Ga$_2$Pt$_9$Ta [P4/mmm], V$_\text{Pt}^{0}$ center (site 1 of 4), 24-atom cell, chemical potentials of the pure elements by PET-MAD-S 1.6 (machine-learned potential) → defect formation energy 1.80 eV
CsH [P-6m2], neutral Li interstitial, 36-atom cell, Cs-rich by r²SCAN (remark: doubtful) → defect formation energy 1.08 eV